Calculated properties

NaCa2YCl8 [P2/m] by r²SCAN+rVV10 shifted to the HSE06 gap → long-wavelength refractive index 1.68, optical dielectric constant 2.83, optical constant n at 589 nm 1.71, birefringence Δn at long wavelengths 0.028, birefringence at 589 nm 0.030, Abbe number Vd 43